interstitial F at the coincidence interface of IrAl(110) with Ta-terminated WC-type TaN(0001), one solute atom per 1.14 nm², matched at 9:16 surface cells, rotated by 5.9°, TaN strained by -0.4% and -4.2%; DFT-PBEsol (remark: not checked against measurements; an idealized interface, with no sites tried inside the TaN); E_seg,min (bulk interstitial reference in IrAl, negative = bound): -2.66 eV
O in an interstitial site of the Σ3 (112)[1-10] symmetrical tilt boundary in CsCl-structured IrAl, one solute atom per 0.88 nm²; RPBE (remark: not checked against measurements); E_seg,min (bulk interstitial reference in IrAl, negative = bound): -1.60 eV